Formula, System, Theory, Remark, Result
pristine TiN (100) facet, "C atom (bonded to 2 H, C and Ru; one of 2 alike) of intact adsorbed tricarbonyl(2,3-dimethylbutadiene)ruthenium, coverage = 0.86/nm2", r2SCAN ΔSCF on r2SCAN+rVV10 geometries, not checked against measurements, "initial-state part of the C 1s shift (relative to C bonded to 2 H, C and Ru in gaseous Ru(dmbd)(CO)3, after adding the adsorbate-free surface's work function) -0.92 eV"
"Xe–Cs pair (neutral atoms, isolated)", energetically most favorable electronic state identified, scalar-relativistic r2SCAN, -, highest occupied orbital energy (2.4 Å apart) -2.20 eV; highest occupied orbital energy (2.6 Å apart) -2.16 eV; highest occupied orbital energy (2.8 Å apart) -2.14 eV; highest occupied orbital energy (3 Å apart) -2.13 eV; highest occupied orbital energy (3.25 Å apart) -2.14 eV; highest occupied orbital energy (3.5 Å apart) -2.16 eV
gaseous Ni(OH)⁺, "triplet, cation of: hydroxonickel", ωB97M-V//ωB97X-D3(BJ), "the singlet is spin-contaminated, so the true gap is probably about twice this", electronic energy of the singlet relative to the triplet 0.50 eV
"gas-phase dissociative electron attachment e⁻ + Fe(C4H6) → Fe⁻ + 1,3-C4H6", ligand: butadiene, r2SCAN-D4//ωB97X-D3(BJ), not checked against measurements, thermochemical threshold energy at 0 K 1.13 eV